First-principles data

baddeleyite-type hafnium(IV) oxide, V(O)-F(O) complex, O sites: CN = 4 to Hf, d_avg = 2.20 Å, and CN = 3 to Hf, d_avg = 2.08 Å, M = 0 μB (q = -1), 1 μB (q = -2)
functional: HISS
remark: this method missed its lab check
ε(-1/-2) − Ev: 6.37 eV
Ec − ε(-1/-2): 0.21 eV